DFT results

Bi3SbTe6 [R-3m], interstitial N, an ordered alloy | HSE06 (remark: this charge state isn't settled) | distance from the N atom to its nearest neighbour, Te (charge -1): 2.05 Å